Compound, Space group, Functional, Remark, Net moment [μB/atom]
trigonal Mg2BeAsBrCl2, No. 164, r²SCAN, -, 0.00
trigonal InS2, No. 164, optB86b-vdW, -, 0.00
Ca4In2Te5, P-3m1, r²SCAN, -, 0.00
monoclinic La6AsS5, No. 12, r²SCAN, -, 0.00
trigonal AlSi2C2N, No. 156, r2SCAN+rVV10, -, 0.00
rhombohedral AgIn(CO3)2, No. 148, HSE, -, 0.00
cubic Ni2Cu2Al3Si, No. 224, r²SCAN, -, 0.00
Ta8Si9As7, P4mm, r²SCAN, -, 0.00
monoclinic LuAu3O6, No. 12, r²SCAN, -, 0.00
VFeSb, F-43m, r2SCAN+rVV10, -, 0.00
orthorhombic Fe2Pd7, No. 69, r²SCAN, -, 1.01
rhombohedral MnIn31As31Se, No. 160, r2SCAN+rVV10, -, 0.00
BiCdO2Cl, P21/m, r2SCAN+rVV10, -, 0.00
monoclinic Ti2TaNb2O7(PO4)3, No. 13, r²SCAN, -, 0.00
tetragonal Nb6HgAl, No. 129, r²SCAN, -, 0.00
KVO2(OH)2, Fdd2, r²SCAN, -, 0.00
CsSr3Nb8O16, Pm, r²SCAN, -, 0.00
Zr2W3Re, R-3m, r²SCAN, -, 0.00
tetragonal NbMn6FeAs2, No. 99, r²SCAN, -, 1.48
monoclinic CaIr2Be2, No. 12, r²SCAN, -, 0.00
monoclinic NiCu26Ge3, No. 6, GGA-PBEsol, -, 0.00
tetragonal K3W2Si2N8, No. 81, r²SCAN, the magnetic order is undecided, 0.07
orthorhombic Ca2ScAlO5, No. 62, r²SCAN, -, 0.00
monoclinic Ag11V12O36, No. 8, r²SCAN, the magnetic order is undecided, 0.02